Computed values

Crystal & Space group & Method & Remark & Mixing energy relative to Ge2Se3 and Pb2Se3 in the R-3m structure [meV/atom] \\
\hline
Pb3GeSe6 & Pm & rev-vdW-DF2 & doubtful: the cell and its end members may not have kept one structure & 24.64 \\